Computed values

* orthorhombic LiPaS4Y (space group Imma, No. 74): r2SCAN+rVV10 net moment 0.14 μB/atom
* CoFe2(AsO4)2(OH)2·4H2O (space group P21/c): r2SCAN+U net moment 0.10 μB/atom
* orthorhombic N2TaU (space group Pnma, No. 62): r2SCAN meta-GGA net moment 0.00 μB/atom
* Ti6TaFe5 (space group Immm): r2SCAN meta-GGA net moment 0.33 μB/atom